Calculated properties

compound	case	method	remark	result
substitutional Sb on one Si site 0.4 Å below the Si-terminated ZrSi₂(021) surface	axes c < a < b	BEEF-vdW on rescaled rev-vdW-DF2 geometries	the same calculation in rev-vdW-DF2 missed its lab check on pure metals	substitution energy of Sb for Si (Sb referenced to gas-phase SbH₃ minus 3/2 H₂, Si to solid Si) -2.27 eV; energy change on moving the impurity to this site from an equivalent site 5.3 Å below the surface -1.54 eV
Si in place of one Al atom 4.3 Å below the Al/Rh-terminated RhAl(110) surface	-	r2SCAN+rVV10 on rescaled rev-vdW-DF2 geometries	the same calculation in rev-vdW-DF2 missed its lab check on pure metals	substitutional formation energy E_form (Si supplied by solid silicon, Al removed to solid aluminum) 0.81 eV
substitutional nickel impurity on a host site 2.3 Å below the stepped (321) face of molybdenum	-	r2SCAN+rVV10 on rescaled rev-vdW-DF2 geometries	the same calculation in rev-vdW-DF2 missed its lab check on pure metals	Ni-for-Mo replacement energy (reference states: ferromagnetic solid for Ni, elemental solid for Mo) 1.11 eV; energy change on moving the impurity to this site from an equivalent site 4.0 Å below the surface 0.11 eV
C in place of one Si atom 4.2 Å below the Ru/Si-terminated CsCl-type RuSi(110) surface	C relaxes off the site	RPBE on rescaled rev-vdW-DF2 geometries	the same calculation in rev-vdW-DF2 missed its lab check on pure metals	substitutional defect formation energy (μ_C from gaseous CH₄ minus 2 H₂, μ_Si from bulk solid Si) 4.31 eV